DFT results

Compound  Symmetry  System  Theory  Remark  Substitution energy [eV]
BiNbO4  P-1  Sc substituting for Nb (site 1 of 2), 1 in 4  DFT (r2SCAN)  doubtful  1.7
NiBa3O4  R-3c, rhombohedral  Cr incorporated on the Ni sublattice, 1/4 substitution  WC  doubtful: it includes the strain energy of another functional's geometry  -1.5
Sr-åkermanite (MgSr2Si2O7)  -  Lu incorporated on the Sr sublattice, 1/8 substitution  r2SCAN+rVV10  doubtful  2.1
YCa6Se8  I4/mmm, tetragonal  Hf incorporated on the Ca sublattice, 1/12 substitution  r2SCAN+SOC  doubtful: it includes the strain energy of another functional's geometry  -1.0
CoIrW2  P4/mmm, tetragonal  Cu incorporated on the Co sublattice, 1/8 substitution  DFT (r2SCAN)  -  0.5
4H-Ag  P63/mmc, hexagonal  substitutional Sb (site 1 of 2), 1/36 substitution  mBEEF  doubtful: it includes the strain energy of another functional's geometry  -0.2
NbS  P-3m1, trigonal  Cd incorporated on the Nb sublattice, 1/18 substitution  r2SCAN+SOC  doubtful: it includes the strain energy of another functional's geometry  1.9
SnPt5Sb  P4/mmm, tetragonal  Cd incorporated on the Sb sublattice, 1/4 substitution  hybrid DFT (HSE06)  doubtful: it includes the strain energy of another functional's geometry  0.5
NiZrSi  P4/nmm, tetragonal  Cu incorporated on the Ni sublattice, 1/8 substitution  DFT (r2SCAN)  -  0.6
LaRuSbO6  P312  Fe substituting for Ru, 1 in 6  vdW-DF2  doubtful: it includes the strain energy of another functional's geometry  -0.7
La8P3NS3  R-3m, rhombohedral  Se incorporated on the P sublattice, 1/6 substitution  DFT (r2SCAN)  -  -0.8
Zr4BTe4  C2/m, monoclinic  P incorporated on the Te sublattice (4-fold site), 1/12 substitution  DFT-LDA  doubtful: it includes the strain energy of another functional's geometry  0.6